Calculated properties

| Crystal | Case | Functional | Remark | Result |
|---|---|---|---|---|
| reaction cyclo[CH2CH2CH2CHCHCH]* → chd* + H* on Si-terminated Mo3Si(110) | chd: 1,3-cyclohexadiene | RPBE//rev-vdW-DF2 | - | E_a from the adsorbed reactant 1.30 eV |
| surface reaction N2H4(ads) → 2 NH2(ads) on Rh(111) with 1.3 preadsorbed acetylacetonate ligands per nm² | 1.57 nm² cell, acac: acetylacetonate | RPBE//rev-vdW-DF2 | - | E_a from the adsorbed reactant 0.46 eV; reverse barrier referenced to the products adsorbed separately 1.50 eV |
| reaction Al(EtCp)I2* → Al(EtCp)I* + I* on Al/Ir-terminated IrAl(110) | - | optB88-vdW//rev-vdW-DF2 | the same calculation in rev-vdW-DF2 missed its lab check; the barrier may be too low, as DFT didn't follow the whole path; the barrier may be far too high, as the path may not begin at the reactant's lowest pose | E_a from the adsorbed reactant 0.42 eV; apparent activation barrier, referenced to the gas-phase reactant -3.03 eV |
| reaction Ni(iPr-amd)2* → Ni(CH3CH(CH3)NC(CH3)NC(CH3)CH3)(iPr-amd)* + H* on Ni-terminated δ-Ni2Si(100) (axes b < a < c) | iPr-amd: N,N'-diisopropylacetamidinate | optB88-vdW//rev-vdW-DF2 | the same calculation in rev-vdW-DF2 missed its lab check; the barrier may be too low, as DFT didn't follow the whole path | E_a from the adsorbed reactant 0.97 eV; apparent activation barrier, referenced to the gas-phase reactant -2.44 eV |
| decomposition of surface-bound HCHO to surface-bound CH2 and O on Ir(111) with 13.6 coadsorbed F atoms per nm² | 1.03 nm² surface supercell | rev-vdW-DF2 | this method missed its lab check on clean surfaces' barriers; the barrier may be too high, as the path starts above the reactants' lowest state | E_a from the adsorbed reactant 1.54 eV; reverse barrier referenced to the products adsorbed separately 0.17 eV |
| side-chain bond scission in cyclo[C(C(CH)(CH3))CHCHC(CH2)CHCH]* to form cyclo[C(C(C)(CH3))CHCHC(CH2)CHCH]* and H* on Ru(10-11) | - | rev-vdW-DF2 | this method missed its lab check | E_a from the adsorbed reactant 0.42 eV |
| MoF6(ads) → MoF5(ads) + F(ads) on Si-terminated tetragonal MoSi2(112) | - | rev-vdW-DF2 | this method missed its lab check; the saddle is mainly another motion than the bond's breaking | E_a from the adsorbed reactant 0.33 eV; apparent activation barrier, referenced to the gas-phase reactant -2.13 eV |
| reaction Al(CH3CH(CH2)CH3)(CH2CHCH2)* → Al(CH3CH(CH2)CH3)* + CH2CHCH2* on Al/Co-terminated CoAl(110) | - | optB88-vdW//rev-vdW-DF2 | the same calculation in rev-vdW-DF2 missed its lab check | E_a from the adsorbed reactant 0.15 eV |
| reaction cyclo[CH2CH2CHCHCH]* → CpH* + H* on Si-terminated C49-TiSi2(021) (axes a < c < b) | - | r2SCAN+rVV10//rev-vdW-DF2 | the same calculation in rev-vdW-DF2 missed its lab check | E_a from the adsorbed reactant 1.09 eV |
| reaction Ti(CH3CH(CH3)O)3(NH2)* → Ti(CH3CH(CH3)O)2(NH2)* + CH3CH(CH3)O* on N/Ti-terminated TiN(100) | - | optB88-vdW//rev-vdW-DF2 | the same calculation in rev-vdW-DF2 missed its lab check | E_a from the adsorbed reactant 1.70 eV |
| surface reaction CoH(PF3)2_ads → Co(PF3)2_ads + H_ads on single-crystal Co(0001) | - | optB88-vdW//rev-vdW-DF2 | the same calculation in rev-vdW-DF2 missed its lab check | E_a from the adsorbed reactant 0.39 eV |
| the reaction AlH(Cp)* → AlH* + (Cp)* on Al-terminated Al3Ti(110) | - | RPBE//rev-vdW-DF2 | the saddle has no imaginary mode on a rigid slab | E_a from the adsorbed reactant 0.62 eV |